DFT results

H-saturated diamond(111) at one H per top C atom, reaction C-H* + ZnEt2 → C-ZnEt* + C2H6 (ligand exchange on a hydrogen-ended surface), surface supercell of 0.88 nm² / transition-state theory on r²SCAN+rVV10 (remark: not checked against measurements) / log10[k(300 °C)/s⁻¹], starting from the adsorbed state: -9.7 / log10[k(400 °C)/s⁻¹], starting from the adsorbed state: -6.4
aqueous oxidation of the Ge-Si bond of Ge(OH)2-Si on an edge of a ten-atom cage cut from silicon and capped with H, as on a (100) face, with Si elsewhere (a cluster model of SiGe) by H2O2, with 3 extra water molecules treated explicitly, 1 mol L⁻¹ etchant, oxidation via a multistep mechanism / ωB97M-V/SMD//B3LYP-D4 (remark: this method missed its lab check) / ΔG(separated reactants → reactant complex) at 25 °C: 14.2 kJ mol⁻¹ / free energy of activation from the separated reactants to the first transition state at 25 °C (Si–O bond formation with 2 hydrogen transfers): 81.3 kJ mol⁻¹ / free energy of INT1 (bond still intact) relative to isolated reactants at 25 °C: 57.6 kJ mol⁻¹ / relative Gibbs free energy of intermediate 2 at 25 °C (bond broken and not replaced, separated reactants = 0): 42.9 kJ mol⁻¹ / Gibbs energy of the third transition state relative to the separated reactants (Ge-O forms, O-O breaks and 2 H transfers, 25 °C): 84.6 kJ/mol / Gibbs free energy change from the separated reactants to the product complex at 25 °C: -420.4 kJ mol⁻¹
the second intermediate in the aqueous cleavage of the Si-B bond of SiF3-BH3⁻ (a cluster model of boron-doped silicon) by F⁻, 3 further explicit waters, etchant at 1 mol/L, associative path; at this point: adduct / ωB97M-V/SMD//B3LYP-D4 (remark: continuum solvation is poor at so high a charge) / Si–B(leaving group) Wiberg bond index: 0.32 / IAO charge on the central Si atom: 1.94 e / IAO partial charge of the leaving boron atom: -0.36 e / Si-O Wiberg bond order (new bond): 0.75
3C-SiC, (V_Si + N_C) complex, ground-state structure at each charge state q / DD-r²SCAN (remark: the spin is unsure; not checked against measurements) / P_min (q = +1, EF at VBM), lowest principal value of the elastic dipole tensor Pij (P > 0 for expansion): -3.4 eV / intermediate principal value of the elastic dipole tensor (positive = expansive) for charge state +1, Fermi level at the VBM: -2.1 eV / largest elastic dipole eigenvalue at charge +1, Fermi energy at the valence-band maximum (positive if the lattice expands): 8.1 eV
the reaction Co(CH2CHCH2)(CO)3* → Co(CH2CHCH)(CO)3* + H* on Si-terminated CoSi2(111) precovered with 2.7 N(CH3)2 per nm², 1.49 nm² cell / optB88-vdW//rev-vdW-DF2 (remark: the same calculation in rev-vdW-DF2 missed its lab check on clean surfaces' barriers) / activation energy from the adsorbed reactant: 0.45 eV
gas-phase silylation reaction GeH4 + Si2Cl6 → GeH3SiCl3 + SiHCl3 / r²SCAN-D4//ωB97X-D3(BJ) (remark: not checked against measurements) / Δ‡H at 298 K (singlet PES, referenced to separated reactants): 261.4 kJ mol⁻¹
Cu(acac)2* → Cu(CH3C(O)CHC(CH2)O)(acac)* + H* step on Al-terminated θ-CuAl2(001) with 5.5 C2H5 per 100 Å² preadsorbed, 1.83 nm² cell, acac: acetylacetonate / harmonic transition-state theory on rev-vdW-DF2 (remark: this method missed its lab check on clean surfaces' barriers; the surface itself rearranges; the layer rearranges into a higher form than its reference, and a lower one may exist; an adsorbed state may be short-lived; it may split as it lands; may be too fast, as any rise to the separated fragments isn't counted) / log10 k_fwd (s⁻¹) at 200 °C: 1.9 / log10 k_fwd (s⁻¹) at 300 °C: 3.9 / log10 k_fwd (s⁻¹) at 400 °C: 5.3
In-Zn-O in the amorphous phase (In:Zn at. ratio 5:1), O atom (of a hydroxyl; neighbours In at 2.17 Å (which has 6 O), In at 2.25 Å (6 O), In at 2.25 Å (5 O); H at 0.987 Å; 0.99 Å from the defect) at interstitial H (charge +1; as a hydroxyl; nearest metals In at 2.6 Å, In at 2.7 Å, In at 2.7 Å, In at 2.8 Å and In at 2.8 Å), 1 eV broadening, energies calibrated against the measured ZnO peak / LAK with a full core hole on r²SCAN geometries (remark: not checked against measurements; a learned potential made the glass) / oxygen K-edge photoabsorption cross section at peak 1 of 2: 1.25 Mb / σ_peak (O K-edge, 2nd of 2 peaks): 1.22 Mb
addition reaction MoO2Br2 + H2S → MoO(OH)(SH)Br2 in the gas phase / PW6B95-D3(BJ)//ωB97X-D3(BJ) (remark: not checked against measurements) / Δ‡H at 298 K (singlet PES, referenced to separated reactants): 81.7 kJ mol⁻¹
amorphous InGaZnO4 generated with a cooling rate of 3 K/ps, Ga atom (bonded to 4 O; 3.35 Å from the defect) at an O vacancy with one H 2.1 Å away (charge -1; as H on metal; the missing O was bonded to 2 In, 1 Ga and 1 Zn; the metals nearest to the vacant site are In at 1.3 Å, In at 2.1 Å, Ga at 2.3 Å, Zn at 2.7 Å and Ga at 3.4 Å) / LAK on r²SCAN geometries (remark: such values missed their lab check; a learned potential made the glass; metals trap two of the electrons, and in HSE06 such forms are almost never as stable as charge +1) / quadrupole interaction constant C_Q of the ⁷¹Ga nucleus: -21.0 MHz
a shorted capacitor of polar (Pca21) HfO2 (001) between Al(111) electrodes, 8 cation planes thick, fcc Al strained to fit the film, abrupt single-domain model, polarization counted from cubic fluorite / TASK on r²SCAN+rVV10 geometries (remark: the same calculation in r2SCAN+rVV10 missed its lab check; the electrode is strained by up to 7.3%; includes any change in the interface's bonding) / change in electron Schottky barrier height on polarization reversal (P away from minus toward the electrode): -0.28 eV
the reaction Mo(CH2CHCH2)Cp(CO)2* → MoCp(CO)2* + CH2CHCH2* on Mo(110) precovered with 9.1 NH per nm², 1.75 nm² cell / RPBE//rev-vdW-DF2 (remark: the layer has a lower arrangement that the search missed; the layer rearranges into a higher form than its reference, and a lower one may exist; the barrier may be far too high, as the top wasn't joined to the reactant; no saddle, as the path falls straight to the products) / apparent activation energy along the proposed path, relative to the reactant in the gas phase: 0.96 eV